Simulation summary

With r²SCAN on r²SCAN+rVV10 geometries, we obtain for a surface N atom (bonded to 2 H and Si, and to Si of the adsorbate; donating an H bond to N; level with the adsorbate-free surface's top heavy atom) beside the adsorbed product of the step N-H* + N-Si(SiCl3)Cl2* → (N)2Si(SiCl3)Cl* + HCl (earlier: Si2Cl6 binds at N-H and loses Cl as HCl; SiCl3 = trichlorosilyl) on β-Si3N4(0001) surface with 6.0 NH2 and 6.0 NH groups per nm² (coverage 0.67 per nm²) (remark: the product may have lower forms) a Bader charge of N (ground state) of -1.72 e and a Bader charge of N (with the core hole, counting its charge) of -1.52 e.
With harmonic transition-state theory on r²SCAN+rVV10//rev-vdW-DF2, we obtain for H loss from cyclo[CCH(O)CH2CH2CHCHCH2CH2]* to the surface, giving cyclo[CCH(O)CH2CH2CCHCH2CH2]* + H*, on Ir(111) (remark: the same calculation in rev-vdW-DF2 missed its lab check on barriers) a log10 of the forward rate constant in s⁻¹ (200 °C) of 13.0, a log10 of the forward rate constant in s⁻¹ (300 °C) of 13.1, a log10 of the forward rate constant in s⁻¹ (400 °C) of 13.1 and a log10 of the backward rate constant in s⁻¹ (300 °C, per site at unit coverages) of 7.2.
With HSE06 on r²SCAN geometries, we obtain for a Zn atom (neighbours O at 1.90, 1.91 and 2.04 Å; H at 1.68 Å; nearest metal Zn at 2.92 Å; 1.68 Å from the defect) at an O vacancy holding one H (charge -1; as H on metal; the missing O was bonded to 3 In and 1 Zn; nearest metals Zn at 1.7 Å, In at 2.1 Å, In at 2.4 Å, In at 2.5 Å and In at 3.5 Å) in amorphous In-Ga-Zn-O (In:Ga:Zn = 3:1:2) (remark: such values missed their lab check; a learned potential made the glass; it may ionize in a larger cell; metals trap two of the electrons, and in HSE06 such forms are almost never as stable as charge +1) a quadrupole coupling C_Q of ⁶⁷Zn of -19.7 MHz and a field-gradient asymmetry η of 0.75.
Calculations on the reaction NH3(g) → NH2* + H* (dissociative adsorption) at two bonded surface atoms (bare Si and bare Si) on Si(110) with H termination away from the reaction site (1.25 nm² cell) with r²SCAN+rVV10 yield a N-Si distance at the transition state (a bond that the reaction forms) of 1.84 Å, a H-Si distance at the transition state (a bond that the reaction forms) of 1.81 Å, a N-H distance at the transition state (a bond that the reaction breaks) of 1.43 Å and a lower bound on the transition state's imaginary frequency of 1383 cm-1.
With HSE06 on r²SCAN geometries, we obtain for an O atom (bonded to 1 Ga and 2 Zn; to 1 In, 1 Ga and 2 Zn without the defect; 3.24 Å from the defect) at an O vacancy holding two H (charge +2; as one H on metal and a hydroxyl; the missing O was bonded to 3 In and 1 Zn; nearest metals In at 1.8 Å, Zn at 2.0 Å, In at 2.4 Å, In at 2.6 Å and Ga at 3.5 Å) in InGaZnO4 in the amorphous phase (remark: such values missed their lab check; a learned potential made the glass; includes a lasting rearrangement of the glass) a quadrupole coupling C_Q of ¹⁷O of 4.00 MHz.
Calculations on a single interstitial Sn atom in a-Al2O3 (Fermi level at mid-gap) with HSE06 on r²SCAN geometries (remark: not checked against measurements; a learned potential made the glass) yield a most stable charge state of 2 e.
Calculations on ditantalum nitride [P-31m, trigonal] (r2SCAN structure) with LAK yield a mean Fermi velocity of 5.63 ×10⁵ m/s.
Calculations on the dissociation of adsorbed CH3CO into adsorbed CH3C and O on Mo(110) with RPBE//rev-vdW-DF2 yield an activation barrier from the adsorbed reactant of 0.23 eV.